DFT results

| formula | case | method | remark | result |
|---|---|---|---|---|
| bare Ru(0001) | reaction HfCpCl3 → Hf(C5H5)Cl2* + Cl* (HfCpCl3 = trichloro(cyclopentadienyl)hafnium) at a full inhibitor layer of aniline (bound by aniline → C6H6N* + ½ H2; 1.9 per nm²), 1.57 nm² cell, gas at 10 Pa | transition-state theory on r2SCAN+rVV10 | not checked against measurements; an unconfirmed saddle; the inhibitors move aside, over an unknown barrier; with estimated vibrations | log10 of the pre-exponential factor for the reaction from the adsorbed state in s⁻¹ at 250 °C 13.1; log10(k/s⁻¹) from the adsorbed state at 250 °C -5.5 |
| clean W(110) vs. a-Si3N4, σ(NH2) = 4.3 nm⁻², σ(NH) = 4.3 nm⁻² | initial uptake of tetrakis(dimethylamido)hafnium after the inhibitor N,N-dimethylaniline (100 Pa; a full layer wherever it stays), precursor pressure at the surface 10 Pa | transition-state theory on r2SCAN+rVV10 (no better than guessing on published processes) | this method missed its lab check on sticking probabilities; first steps on ideal surfaces, not a film's selectivity; one patch of a glass that a learned potential made; the slab has a lower form; this approach missed its lab check on selectivity; uptake on W(110) is rough | log10 of the W(110)/Si3N4 uptake rate ratio at 150 °C -14.2; log10 of the W(110)/Si3N4 uptake rate ratio at 250 °C -11.8; log10 of the W(110)/Si3N4 uptake rate ratio at 350 °C -10.0 |